First-principles data

HSE run on Ti2VMoC4 in R3m, (11-20) surface, 4.5 Å film finished: density of states N(E) averaged over approximately EF ± 0.2 eV = 0.250 states/eV per atom
HSE run on AlInGe2O7 in Imma finished: heat of formation = -1.89 eV per atom